Computed values

Calculations on an orthorhombic PdSi(001) slab (9.2 Å film) with DFT-PBE yield a mean density of states in a window of roughly ±0.2 eV centred on EF of 0.445 states/eV per atom.